Computed values

[HSE06+D3(BJ)] In1 Sn1 Te3 in P-31m, #162: average volume per atom = 32.1 Å3/atom
[hybrid DFT (HSE06)] CsK2Al3Bi3H3 in R3: maximum zone-centre phonon frequency ω_max of the modelled cell = 1596 1/cm, ΔE_mix vs. P3m1 CsAlBiH and P3m1 KAlBiH = 3.827 meV atom⁻¹
[rev-vdW-DF2] AgMgCuSe2 in P2/c: harmonic average of the effective mass of holes over crystal directions = 0.592 m₀
[DFT (PBEsol)] perovskite Ti3AlC, +2.4% biaxial strain in the (001) plane (remark: without LO-TO splitting): highest Γ-point phonon frequency = 730 1/cm
[PBEsol+DMFT] Fe1 Ni4 in Immm, #71, +3% biaxial strain in the (100) plane: largest long-lived d-shell local moment in the paramagnetic state = 2.488 μ_B, maximum short-time (τ = 0) d-shell moment = 2.740 μ_B
[DFT (r2SCAN)] Al2 As3 Ga1 in Immm, #71: enthalpy of formation = -0.19 eV/atom
[hybrid DFT (HSE06)] Au1 Ge1 Te4 in C2/m, #12, -2.4% biaxial strain in the (010) plane: electronic density of states near the Fermi level (within about 0.2 eV) = 0.410 states/eV per atom, energy difference ΔE with respect to the unstrained lattice = 5.607 meV atom⁻¹, mean in-plane stress (negative in compression) = -0.840 GPa
[LAK] Nb2 O7 Sc2 in C2/m, #12 (remark: doubtful: it includes the strain energy of another functional's geometry): enthalpy of formation = -3.16 eV/atom